With r2SCAN, we obtain for Ru2NbSc (P4/mmm) a 3d-projected electron count per Sc site in the occupied bands of 1.8, a mean energy of the filled scandium 3d states measured from the Fermi level of -2.50 eV, a 4d-projected electron count per Nb site in the occupied bands of 4.0, a mean energy of the filled niobium 4d states measured from the Fermi level of -3.43 eV, a 4d-projected electron count per Ru site in the occupied bands of 7.4 and a mean energy of the filled ruthenium 4d states measured from the Fermi level of -2.90 eV.
With r2SCAN, we obtain for GaInLa (P3m1) a 5d-projected electron count per La site in the occupied bands of 2.0, a mean energy of the filled lanthanum 5d states measured from the Fermi level of -1.68 eV, a 4f-projected electron count per La site in the occupied bands of 0.1, a mean energy of the filled lanthanum 4f states measured from the Fermi level of -1.30 eV, a 5s-projected electron count per In site in the occupied bands of 1.0 and a mean energy of the filled indium 5s states measured from the Fermi level of -5.98 eV.
With r2SCAN, we obtain for AlZnLa3S7 (P63) a 3p-projected electron count per S site in the occupied bands of 4.8 and a mean energy of the filled sulfur 3p states measured from the valence band edge of -1.83 eV.
With r2SCAN+rVV10, we obtain for PuMgCsS3 (Cmcm) a 5p-projected electron count per Cs site in the occupied bands of 6.0, a mean energy of the filled cesium 5p states measured from the valence band edge of -8.71 eV, a 6d-projected electron count per Pu site in the occupied bands of 2.1, a 5f-projected electron count per Pu site in the occupied bands of 5.3, a mean energy of the filled plutonium 5f states measured from the valence band edge of -0.53 eV and a 3p-projected electron count per S site in the occupied bands of 4.9.
With r2SCAN, we obtain for In5RhY3 (P-62m) a 5p-projected electron count per In site in the occupied bands of 2.3 and a mean energy of the filled indium 5p states measured from the Fermi level of -2.54 eV.
Calculations on NbLa2KO6 (C2/m) with r2SCAN yield a 3p-projected electron count per K site in the occupied bands of 5.9, a mean energy of the filled potassium 3p states measured from the valence band edge of -12.00 eV, a 5d-projected electron count per La site in the occupied bands of 1.1, a mean energy of the filled lanthanum 5d states measured from the valence band edge of -2.02 eV, a 4f-projected electron count per La site in the occupied bands of 0.2 and a mean energy of the filled lanthanum 4f states measured from the valence band edge of -0.98 eV.
Calculations on SnNiYb (Pnma) with r2SCAN yield a 5d-projected electron count per Yb site in the occupied bands of 2.0, a mean energy of the filled ytterbium 5d states measured from the Fermi level of -3.20 eV, a 4f-projected electron count per Yb site in the occupied bands of 13.7, a mean energy of the filled ytterbium 4f states measured from the Fermi level of -0.32 eV, a 3d-projected electron count per Ni site in the occupied bands of 8.9 and a mean energy of the filled nickel 3d states measured from the Fermi level of -1.65 eV.
With r2SCAN, we obtain for Pt3LaSi (P4mm) a 5d-projected electron count per La site in the occupied bands of 2.1, a mean energy of the filled lanthanum 5d states measured from the Fermi level of -3.48 eV, a 4f-projected electron count per La site in the occupied bands of 0.2, a mean energy of the filled lanthanum 4f states measured from the Fermi level of -2.63 eV, a 5d-projected electron count per Pt site in the occupied bands of 9.0 and a mean energy of the filled platinum 5d states measured from the Fermi level of -3.80 eV.
With r2SCAN, we obtain for Al4CuIr3Y2 (P-4m2) a 4d-projected electron count per Y site in the occupied bands of 1.9, a mean energy of the filled yttrium 4d states measured from the Fermi level of -2.86 eV, a 5d-projected electron count per Ir site in the occupied bands of 8.3, a mean energy of the filled iridium 5d states measured from the Fermi level of -2.95 eV, a 3d-projected electron count per Cu site in the occupied bands of 9.7 and a mean energy of the filled copper 3d states measured from the Fermi level of -3.61 eV.
With r2SCAN+rVV10, we obtain for C7H12N4O5 (P21) a 2p-projected electron count per C site in the occupied bands of 2.5, a mean energy of the filled carbon 2p states measured from the valence band edge of -5.46 eV, a 1s-projected electron count per H site in the occupied bands of 0.6, a mean energy of the filled hydrogen 1s states measured from the valence band edge of -5.60 eV, a 2p-projected electron count per O site in the occupied bands of 4.7 and a mean energy of the filled oxygen 2p states measured from the valence band edge of -3.48 eV.
With r2SCAN+rVV10, we obtain for C10H11BrN3O3Re (P-1) a 5d-projected electron count per Re site in the occupied bands of 5.8, a mean energy of the filled rhenium 5d states measured from the valence band edge of -2.28 eV, a 2p-projected electron count per C site in the occupied bands of 2.6, a mean energy of the filled carbon 2p states measured from the valence band edge of -5.41 eV, a 2p-projected electron count per O site in the occupied bands of 4.5 and a mean energy of the filled oxygen 2p states measured from the valence band edge of -5.73 eV.
Calculations on C9H10AgNO2 (P21) with r2SCAN+rVV10 yield a 4d-projected electron count per Ag site in the occupied bands of 9.8, a mean energy of the filled silver 4d states measured from the valence band edge of -2.22 eV, a 2p-projected electron count per C site in the occupied bands of 2.8, a mean energy of the filled carbon 2p states measured from the valence band edge of -4.98 eV, a 2p-projected electron count per O site in the occupied bands of 4.7 and a mean energy of the filled oxygen 2p states measured from the valence band edge of -3.57 eV.
With r2SCAN, we obtain for Ca2Ni7GaP3 (I-4m2) a 3d-projected electron count per Ni site in the occupied bands of 8.9, a mean energy of the filled nickel 3d states measured from the Fermi level of -1.99 eV, a 4s-projected electron count per Ga site in the occupied bands of 1.3, a mean energy of the filled gallium 4s states measured from the Fermi level of -7.74 eV, a 4p-projected electron count per Ga site in the occupied bands of 2.7 and a mean energy of the filled gallium 4p states measured from the Fermi level of -4.10 eV.
Calculations on BiLi2SbSe4 (P2/m) with r2SCAN yield a 4p-projected electron count per Se site in the occupied bands of 4.8 and a mean energy of the filled selenium 4p states measured from the valence band edge of -2.47 eV.
Calculations on NH4(C2HO4)(C2H2O4)·2H2O (P-1) with r2SCAN+rVV10 yield a 2p-projected electron count per C site in the occupied bands of 1.9, a mean energy of the filled carbon 2p states measured from the valence band edge of -6.25 eV, a 1s-projected electron count per H site in the occupied bands of 0.4, a mean energy of the filled hydrogen 1s states measured from the valence band edge of -7.07 eV, a 2p-projected electron count per O site in the occupied bands of 4.8 and a mean energy of the filled oxygen 2p states measured from the valence band edge of -3.48 eV.
Calculations on ZnPdIr2Mg2Y3 (Amm2) with r2SCAN yield a 4d-projected electron count per Y site in the occupied bands of 2.2, a mean energy of the filled yttrium 4d states measured from the Fermi level of -2.55 eV, a 5d-projected electron count per Ir site in the occupied bands of 8.3, a mean energy of the filled iridium 5d states measured from the Fermi level of -2.45 eV, a 4d-projected electron count per Pd site in the occupied bands of 9.5 and a mean energy of the filled palladium 4d states measured from the Fermi level of -3.53 eV.